Calculated properties

the gas-phase reaction In(OiPr)3 → InH(OiPr)2 + Me2CO by r2SCAN-D4//PBE0-D3(BJ) (remark: not checked against measurements) => reaction enthalpy at 298 K 74.8 kJ/mol
a-Si3N4 with 4.3 NH2/nm² and 4.3 NH/nm², reaction [C8H17O3P]H* + MoCl5 → [C8H17O3P]MoCl4* + HCl at a full inhibitor layer of octylphosphonic acid (bound by OctPO3H2 + NH2* → PC8H18O3* + NH3; 4.3 per nm²), less one molecule per cell,, simulation cell cross-section 1.16 nm² by r2SCAN+rVV10 (remark: an unconfirmed saddle; one patch of a glass that a learned potential made; the reference layer relaxed to a lower form; the slab has a lower form) => Bader charge of the reacting H atom at the transition state 0.49 e, Bader charge of the reacting O atom at the transition state -1.42 e, Bader charge of the reacting Mo atom at the transition state 2.17 e, Bader charge of the reacting Cl atom at the transition state -0.42 e
alpha-TeO2 [P41212], lithium in an interstitial position (Li_i) by DFT-HSE06 (remark: this charge state isn't settled) => distance from the Li atom to its nearest neighbour, O (charge -1) 1.93 Å
the gas-phase dissociation SnCl2Br2 → SnClBr2 + Cl by B2GP-PLYP-D3(BJ)//ωB97X-D3(BJ) (remark: not checked against measurements) => bond dissociation energy at 0 K 3.43 eV
zinc-blende SiGe [F-43m], complex formed by a germanium-site vacancy and a silicon-site vacancy (V_Ge–V_Si), an ordered alloy, charge +1, spin 1/2, about Cs symmetry, nucleus: Si with 4 Ge at 2.40 Å, 11.74 Å from the atom with the most spin by r2SCAN on HSE06 geometries (remark: rough, as it's sensitive to the k-mesh; the isotropic part lacks core polarization) => isotropic ²⁹Si hyperfine coupling a -12.4 MHz, axial ²⁹Si hyperfine coupling b (A∥ = a + 2b) -1.12 MHz
MFM capacitor at 0 V (ferroelectric: Pca21 Hf0.5Zr0.5O2 (001), both electrodes: Rh (001)), 8 cation layers thick, ordered alloy, fcc Rh strained to match the film, abrupt interfaces, single domain, polarization relative to cubic fluorite by LDA on r2SCAN+rVV10 geometries (remark: the same calculation in r2SCAN+rVV10 missed its lab check; the electrode is strained by up to 6.2%; an electrode reconstructed; includes any change in the interface's bonding) => change in the electron barrier on polarization switching (pointing away from the electrode minus toward it) -0.37 eV
SiH(CH2)(CH3)2 + H2 abstraction channel of the gas-phase H + SiH(CH3)3 reaction by ωB97X-D3(BJ) => H-H distance (new bond in the second product) 0.76 Å, H-H Mayer bond order (new bond in the second product) 1.00
gas-phase dissociation MoCl4(OEt) → MoCl4 + OEt by ωB97M-V//ωB97X-D3(BJ) (remark: not checked against measurements; a structure keeps a stray imaginary mode) => bond dissociation energy at 0 K 2.16 eV